{"compound": "gas-phase dissociative electron attachment e⁻ + AlMe(NHMe) → Al(NHMe) + CH3⁻", "method": "CCSD(T)//ωB97X-D3(BJ)", "remark": "not checked against measurements", "thermochemical threshold energy at 0 K [eV]": 1.60}
{"compound": "amorphous indium zinc oxide with an atomic In:Zn ratio of 1:3", "system": "O atom (bonded to 4 Zn; 3.99 Å from the defect) at an O vacancy holding two H (charge 0; as two H on metals; the missing O was bonded to 1 In and 3 Zn; nearest metals Zn at 2.1 Å, Zn at 2.1 Å, Zn at 2.3 Å, In at 2.3 Å and Zn at 3.2 Å)", "method": "r2SCAN", "remark": "not checked against measurements; a learned potential made the glass; with the core hole its sign may differ", "initial-state O 1s binding-energy shift (relative to its element's mean in the defect-free film) [eV]": 0.17, "initial-state O 1s binding-energy shift (relative to the same atom without the defect) [eV]": -0.06}
{"compound": "amorphous indium gallium oxide with an atomic In:Ga ratio of 1:1", "system": "O atom (bonded to 2 In and 1 Ga; 3.25 Å from the defect) at interstitial H (charge -1; as a hydroxyl; nearest metals In at 2.7 Å, In at 2.7 Å, Ga at 2.9 Å, In at 3.0 Å and In at 3.0 Å)", "method": "r2SCAN", "remark": "not checked against measurements; a learned potential made the glass; metals trap two of the electrons, and in HSE06 such forms are almost never as stable as charge +1; without the cell's charged background, about 0.2 eV higher per unit of positive charge; with the core hole its sign may differ", "initial-state O 1s binding-energy shift (relative to its element's mean in the defect-free film) [eV]": -0.23, "initial-state O 1s binding-energy shift (relative to the same atom without the defect) [eV]": 0.12}
{"compound": "CHCN adsorbed on W(110)", "method": "rev-vdW-DF2", "remark": "this method missed its lab check", "formation energy (against CH4(g), NH3(g) and H2(g)) [eV]": 1.43}
{"compound": "Be", "space_group": "P63/mmc", "system": "(10-11) surface, 15.5 Å slab, relaxed in the 1×1 cell, cut between atomic planes 1.43 Å apart, for the Be atom 2.01 Å below the outermost atom", "method": "r2SCAN", "outward displacement from the bulk site [Å]": -0.04, "lateral displacement from the bulk site [Å]": 0.04, "shortest Be-Be distance [Å]": 2.192}
{"compound": "a-In–Ga–Zn–O with cation ratio In:Ga:Zn = 1:3:6", "system": "Ga atom (bonded to 4 O; 3.52 Å from the defect) at an O vacancy holding two H (charge +2; as one H on metal and a hydroxyl; the missing O was bonded to 1 In, 1 Ga and 2 Zn; nearest metals Ga at 1.9 Å, Zn at 2.0 Å, Zn at 2.2 Å, In at 3.1 Å and Ga at 3.5 Å)", "method": "HSE06 on r²SCAN geometries", "remark": "such values missed their lab check; a learned potential made the glass", "quadrupole coupling C_Q of ⁷¹Ga [MHz]": 21.6}
{"compound": "melt-quenched amorphous InGaZnO₄ (quench rate 270 K/ps)", "system": "O atom (bonded to 2 In and 1 Zn; 3.64 Å from the defect) at interstitial H (charge -1; as a hydroxyl; nearest metals Ga at 2.5 Å, Zn at 2.6 Å, Ga at 2.6 Å, In at 2.8 Å and Ga at 3.0 Å)", "method": "r2SCAN", "remark": "not checked against measurements; a learned potential made the glass; metals trap two of the electrons, and in HSE06 such forms are almost never as stable as charge +1; includes a lasting rearrangement of the glass; without the cell's charged background, about 0.2 eV higher per unit of positive charge; with the core hole its sign may differ", "initial-state O 1s binding-energy shift (relative to its element's mean in the defect-free film) [eV]": -0.45, "initial-state O 1s binding-energy shift (relative to the same atom without the defect) [eV]": -0.23}
{"compound": "gaseous ZrCpCl", "system": "name: chloro(cyclopentadienyl)zirconium", "method": "ωB97X-D3(BJ)", "Hirshfeld charge on the Zr atom [e]": 0.42, "Hirshfeld charge on the cyclopentadienyl ligand [e]": -0.12, "Hirshfeld charge on the Cl atom [e]": -0.29, "Hirshfeld spin population on the Zr atom": 1.71, "Hirshfeld spin population on the cyclopentadienyl ligand": 0.26, "Hirshfeld spin population on the Cl atom": 0.03}